First-principles data

Within HSE06, Cd2SePo (space group I-42d) is found to have a maximum zone-centre phonon frequency ω_max of the modelled cell of 173.4 1/cm.

Within MACE-MPA-0 (machine-learned potential), TiS (titanium monosulfide) (space group Pnma, orthorhombic) (at the lattice parameters of TiSe) is found to have a maximum zone-centre phonon frequency ω_max of the modelled cell of 242.9 1/cm.

ordered Zn0.5Hg0.5O (space group C2/c, monoclinic) was studied in PBEsol, where its maximum zone-centre phonon frequency ω_max of the modelled cell equals 606.0 1/cm.

TaLi2CsS4 (space group I-42m, tetragonal) was studied in HSE06, where its maximum zone-centre phonon frequency ω_max of the modelled cell equals 440.5 1/cm.

Within MACE-MPA-0 (machine-learned potential), AlY2Cu3O6 (space group C2/m, monoclinic) is found to have a maximum zone-centre phonon frequency ω_max of the modelled cell of 665.2 1/cm.

Within HSE06, CuLaTe2 (space group P-42_1m, tetragonal) is found to have a maximum zone-centre phonon frequency ω_max of the modelled cell of 153.4 1/cm.

Within r2SCAN, BiScO3 (bismuth scandate) (space group R3c, rhombohedral) is found to have a maximum zone-centre phonon frequency ω_max of the modelled cell of 668.3 1/cm.

Within PET-OMAD-S (machine-learned potential), SnAgBaNaTe2S2 (space group C2, monoclinic) is found to have a maximum zone-centre phonon frequency ω_max of the modelled cell of 330.5 1/cm.